DFT results

Within r2SCAN, copper iron diselenide in R-3m, #166 (R-3m before relaxation) is found to have a magnetization M of 0.79 Bohr magnetons per atom. VIn3O6 in R3, #146 was studied in PBEsol, where its magnetization M equals 0.19 Bohr magnetons per atom. Within PBEsol, SrMnTiSe4 in Imma (-1.5% biaxial strain in the (001) plane) is found to have a magnetization M of 0.71 Bohr magnetons per atom. Within rSCAN, a sheet of MnBiSbTe4 is found to have a magnetization M of 0.71 Bohr magnetons per atom. FeIrNi2 in Pmm2, #25 (under an applied pressure of 6 GPa) was studied in PBE, where its magnetization M equals 1.08 Bohr magnetons per atom. Within WC, Ru7Pt in P4/mmm, #123 is found to have a magnetization M of 0.00 Bohr magnetons per atom. LaGdO2S in P3m1, #156 (ε = +3% along [11-20], all other strain components zero) was studied in PBE, where its magnetization M equals 1.40 Bohr magnetons per atom. Within PBE, vanadium(IV) oxide in P3121, #152 is found to have a magnetization M of 0.33 Bohr magnetons per atom. Within LDA, VSn2S6 in P-3m1 (+1% biaxial strain in the (0001) plane) is found to have a magnetization M of 0.12 Bohr magnetons per atom. CoNiI4 in C2/m, #12 (biaxially strained by +3% in the (100) plane, cell otherwise fixed) was studied in rev-vdW-DF2, where its magnetization M equals 0.49 Bohr magnetons per atom. MnPt5Ni6 in P4/mmm, #123 (ε_biax = +1% in the (001) plane) was studied in r2SCAN, where its magnetization M equals 0.91 Bohr magnetons per atom. Within AM05, a two-dimensional (2D) nanosheet of MnBi2S4 is found to have a magnetization M of 0.71 Bohr magnetons per atom. Within PBE, ZrMnCu2 in P4mm, #99 (keeping the ZrTiCu2 lattice) is found to have a magnetization M of 0.90 Bohr magnetons per atom. Within WC, Ti4CrN5 in R-3m, #166 is found to have a magnetization M of 0.21 Bohr magnetons per atom. Within LDA, FeNiO2 in Imma, #74 is found to have a magnetization M of 1.42 Bohr magnetons per atom. Within PBE, K7VSb4 in Pmn21 is found to have a magnetization M of 0.00 Bohr magnetons per atom. LiNiP2O7 in C2, #5 (ε_biax = +0.8% in the (100) plane) was studied in HSEsol, where its magnetization M equals 0.09 Bohr magnetons per atom. WMoFeB2 in Cmmm, #65 was studied in revPBE, where its magnetization M equals 0.37 Bohr magnetons per atom. MnTaC2 in Amm2, #38 (keeping the MnVC2 lattice) was studied in PBEsol, where its magnetization M equals 0.11 Bohr magnetons per atom. MgGd2Pt9 in R3m, #160 was studied in PBE+U, where its magnetization M equals 1.18 Bohr magnetons per atom. Measurements on unstrained NiPt (disordered, Fm-3m) find a saturation moment per atom of 0.25 μB (disordered, vibrating sample magnetometer). Within r2SCAN, NiPt in P-6m2, #187 (+3.6% strain applied along the [0001] axis) is found to have a magnetization M of 0.57 Bohr magnetons per atom. manganese aluminium boride MAB phase in Cmmm, #65 (+1% strain applied along the [100] axis) was studied in PBE, where its magnetization M equals 0.15 Bohr magnetons per atom. V4Ni4SnSi3 in P-43m, #215 was studied in PBE, where its magnetization M equals 0.33 Bohr magnetons per atom. Within PBEsol, KIrMnAs2 in I-4m2, #119 is found to have a magnetization M of 0.39 Bohr magnetons per atom. CdCoO2 in Pmmm, #47 (under an applied pressure of 4.5 GPa) was studied in PBEsol, where its magnetization M equals 0.00 Bohr magnetons per atom. Within revPBE, Mn2Fe5Pt in Amm2, #38 (keeping the Mn2Fe5Ni lattice) is found to have a magnetization M of 1.82 Bohr magnetons per atom. CaCo2Ga3Al6 in P6/mmm was studied in PBE, where its magnetization M equals 0.00 Bohr magnetons per atom. In experiments on unstrained FeSi (phase not stated), the saturation moment per atom is 0.1 μB (5 K, disordered alloy, per Fe atom, magnetisation measurements). Within LAK, iron monosilicide in P213, #198 (keeping the RuSi lattice) is found to have a magnetization M of 1.04 Bohr magnetons per atom. In the lab, BiFeO3 (perovskite) shows a saturation moment per atom of 0.01 μB (in a saturating field, 5 K, weak ferromagnetism of canted antiferromagnet, epitaxial film, SQUID magnetometry). Within PBE, bismuth iron oxide in R3c, #161 (ε_biax = +1% in the (0001) plane) (remark: not the ground state) is found to have a magnetization M of 0.82 Bohr magnetons per atom. NiCuAl in F-43m (on the lattice of PtCuAl) was studied in LDA, where its magnetization M equals 0.00 Bohr magnetons per atom. lanthanum manganese oxide in Pnma, #62 (ε_biax = -0.8% in the (001) plane) was studied in r2SCAN, where its magnetization M equals 0.80 Bohr magnetons per atom. Experiment gives MnCr2O4 (Fd-3m) a saturation moment per atom of 0.171 μB (spinel, net moment below Curie temperature, conical spiral structure). spinel manganese(II) chromite was studied in PBE (remark: not the ground state), where its magnetization M equals 1.57 Bohr magnetons per atom.